First-principles data

crystal, symmetry, case, method, remark, net spin moment of the cell [μB], largest spin moment on one atom [μB]
MgCdZn4O6, "P3m1, #156", "neutral vacancy on the zinc sublattice (VZn) (site 1 of 4), 36-atom cell", PBE, "doubtful: the moment doesn't fit the electron count, so bands are partly filled on this k-mesh", 1.718, 0.280
LaYTa2O8, "P2, #3", "neutral yttrium self-interstitial (Y_i), 24-atom cell", PBEsol, doubtful, 0.000, 0.000